Calculated properties

low-density a-InGaZnO$_{4}$ model with ρ = 5.53 g·cm⁻³, Zn atom (neighbours O at 1.93, 1.94, 1.94 and 2.05 Å; nearest metal Zn at 3.06 Å), non-defective cell, melt-quench realization 5
functional: LAK ΔSCF on r2SCAN geometries
remark: not checked against measurements; a learned potential made the glass
core-level Zn 2p binding-energy shift (relative to its element's mean in the defect-free film): -0.26 eV